{"compound": "BiZnTi6", "space_group": "P-6m2", "system": "Sb_Bi center, 1 in 6", "method": "r²SCAN", "remark": "doubtful: the average over energy may be far from the value at the Fermi level itself, and can even change the other way", "electronic density of states near the Fermi level (within about 0.4 eV) [states/eV per atom]": 1.083}
{"compound": "RhZrAs", "space_group": "Pnma", "system": "Cu_Rh center, 25% Cu", "method": "r²SCAN", "electronic density of states near the Fermi level (within about 0.4 eV) [states/eV per atom]": 0.430}
{"compound": "2H-NbS2", "space_group": "P63/mmc", "system": "Li substituting for Nb, 1 in 8", "method": "LDA", "electronic density of states near the Fermi level (within about 0.4 eV) [states/eV per atom]": 0.611}
{"compound": "PtLaAs", "space_group": "P63/mmc", "method": "GGA-PBEsol", "electronic density of states near the Fermi level (within about 0.4 eV) [states/eV per atom]": 0.350}
{"compound": "ZrSc6S8", "space_group": "Fm-3m", "system": "neutral V_S center (5-fold site), 30-atom cell", "method": "r²SCAN", "electronic density of states near the Fermi level (within about 0.4 eV) [states/eV per atom]": 0.476}
{"compound": "Ag6MgCa", "space_group": "Pmm2", "system": "Pb_Ag center (site 3 of 4), 1 in 24", "method": "GGA-PBEsol", "electronic density of states near the Fermi level (within about 0.4 eV) [states/eV per atom]": 0.310}
{"compound": "ZrPtIn5", "space_group": "P4/mmm", "system": "Fe substituting for Pt, 1 in 4", "method": "GGA-PBEsol", "electronic density of states near the Fermi level (within about 0.4 eV) [states/eV per atom]": 0.483, "spin polarization around the Fermi energy [%]": -2.57, "max. atomic spin moment ms [Bohr magnetons]": 0.475}
{"compound": "WNb2TaS8", "space_group": "Pmm2", "method": "rev-vdW-DF2", "electronic density of states near the Fermi level (within about 0.4 eV) [states/eV per atom]": 0.562}
{"compound": "Al6Cu2CoIr", "space_group": "P3m1", "system": "Pt_Ir center, 1 in 4", "method": "r²SCAN", "electronic density of states near the Fermi level (within about 0.4 eV) [states/eV per atom]": 0.245}
{"compound": "CuBaAs", "space_group": "P63/mmc", "system": "neutral V_As center, 24-atom cell", "method": "GGA-PBEsol", "electronic density of states near the Fermi level (within about 0.4 eV) [states/eV per atom]": 0.411}
{"compound": "TiNb5C3", "space_group": "R3", "system": "neutral Nb vacancy (site 3 of 3), 36-atom cell", "method": "GGA-PBEsol", "electronic density of states near the Fermi level (within about 0.4 eV) [states/eV per atom]": 0.650}
{"compound": "MgZr3Ti2", "space_group": "P4/mmm", "method": "HSE", "electronic density of states near the Fermi level (within about 0.4 eV) [states/eV per atom]": 0.773}
{"compound": "TaHfC2", "space_group": "R-3m", "system": "W_Ta center, 1 in 7", "method": "GGA-PBEsol", "electronic density of states near the Fermi level (within about 0.4 eV) [states/eV per atom]": 0.278}
{"compound": "AlCoTa", "space_group": "P-62m", "method": "revTPSS", "electronic density of states near the Fermi level (within about 0.4 eV) [states/eV per atom]": 0.628}
{"compound": "Mo9WGe6", "space_group": "C2", "method": "r2SCAN+rVV10+SOC", "electronic density of states near the Fermi level (within about 0.4 eV) [states/eV per atom]": 0.639}
{"compound": "PtCo", "space_group": "R3m", "method": "WC", "electronic density of states near the Fermi level (within about 0.4 eV) [states/eV per atom]": 1.153, "spin polarization around the Fermi energy [%]": -48.62, "max. atomic spin moment ms [Bohr magnetons]": 1.900, "measured": "PtCo (CuAuI type, P4/mmm): ordered moment = 1.6 μB (for Co, ordered)"}
{"compound": "HfRuGe", "space_group": "Cc", "system": "Sn substituting for Ge (next to 3 Hf and 6 Ru), 1 in 12", "method": "BEEF-vdW", "electronic density of states near the Fermi level (within about 0.4 eV) [states/eV per atom]": 0.393}
{"compound": "PbFCl-type EuOCl", "space_group": "P4/nmm", "system": "N substituting for O, 1 in 8", "method": "HSE", "electronic density of states near the Fermi level (within about 0.4 eV) [states/eV per atom]": 0.000, "M_tot per cell [Bohr magnetons]": 47, "max. atomic spin moment ms [Bohr magnetons]": 5.966}
{"compound": "GaFe5", "space_group": "C2/m", "method": "r2SCAN+rVV10", "electronic density of states near the Fermi level (within about 0.4 eV) [states/eV per atom]": 0.541, "spin polarization around the Fermi energy [%]": -38.84, "max. atomic spin moment ms [Bohr magnetons]": 2.821}
{"compound": "Sc3Co2Zn3", "space_group": "P-62m", "system": "neutral Zn-on-Sc antisite, 24-atom cell", "method": "r2SCAN+rVV10", "electronic density of states near the Fermi level (within about 0.4 eV) [states/eV per atom]": 0.732}
{"compound": "Rb3NiO2", "space_group": "P42/mnm", "method": "GGA-PBEsol", "electronic density of states near the Fermi level (within about 0.4 eV) [states/eV per atom]": 0.469, "spin polarization around the Fermi energy [%]": -98.22, "max. atomic spin moment ms [Bohr magnetons]": 0.746}
{"compound": "Bi2ZnZr6", "space_group": "P-62m", "method": "GGA-PBEsol", "electronic density of states near the Fermi level (within about 0.4 eV) [states/eV per atom]": 0.711}
{"compound": "Pt3Ag4", "space_group": "R3", "system": "Au substituting for Ag (site 1 of 2), 1 in 16", "method": "WC", "electronic density of states near the Fermi level (within about 0.4 eV) [states/eV per atom]": 0.677}
{"compound": "VTa6C7", "space_group": "R-3m", "system": "Nb_Ta center (site 3 of 3), 16.7% Nb", "method": "HISS", "electronic density of states near the Fermi level (within about 0.4 eV) [states/eV per atom]": 0.279}